| Compound | Symmetry | Method | Result |
|---|---|---|---|
| spinel zinc aluminum selenide | - | DFT (r2SCAN) | lattice thermal conductivity in its best direction at 300 K by the Boltzmann equation in r2SCAN 8.15 W/(m K) |
| Cu$_2$InAlS$_4$ | I$\bar{4}$ | DFT (r2SCAN) | lattice thermal conductivity in its best direction at 300 K by the Boltzmann equation in r2SCAN 6.52 W/(m K) |
| ordered Mg$_{0.8}$Cd$_{0.2}$S | I$\bar{4}$m2 | DFT (r2SCAN) | lattice thermal conductivity in its best direction at 300 K by the Boltzmann equation in r2SCAN 15.07 W/(m K); rise in the lattice thermal conductivity in r2SCAN at 300 K with one isotope of each element 4.0 % |
| CdGa4As4S | R3m | r2SCAN+rVV10 | lattice thermal conductivity in its best direction at 300 K by the Boltzmann equation in r2SCAN 18.92 W/(m K) |
| Ba2Hf7O16 | R-3 | DFT (r2SCAN) | lattice thermal conductivity in its best direction at 300 K by the Boltzmann equation in r2SCAN 6.01 W/(m K) |
| isokite (CaMg(PO$_4$)F) | - | DFT (r2SCAN) | lattice thermal conductivity in its best direction at 300 K by the Boltzmann equation in r2SCAN 2.13 W/(m K) |
| BaSe$_2$S | P$\bar{4}$2$_1$m | r2SCAN+rVV10 | lattice thermal conductivity in its best direction at 300 K by the Boltzmann equation in r2SCAN 1.38 W/(m K) |
| Mg2CdZnS4 | I-42m | r2SCAN+rVV10 | lattice thermal conductivity in its best direction at 300 K by the Boltzmann equation in r2SCAN 10.60 W/(m K) |
| ScGaO$_3$ | P6$_3$cm | DFT (r2SCAN) | lattice thermal conductivity in its best direction at 300 K by the Boltzmann equation in r2SCAN 13.27 W/(m K) |
| PbIn$_2$S$_4$ | Pnma | r2SCAN+rVV10 | lattice thermal conductivity in its best direction at 300 K by the Boltzmann equation in r2SCAN 1.04 W/(m K) |
| cubic double perovskite barium zinc tungstate | - | DFT (r2SCAN) | lattice thermal conductivity in its best direction at 300 K by the Boltzmann equation in r2SCAN 4.54 W/(m K) |
| Mg$_2$Pt$_3$O$_8$ | R$\bar{3}$m | DFT (r2SCAN) | lattice thermal conductivity in its best direction at 300 K by the Boltzmann equation in r2SCAN 26.53 W/(m K) |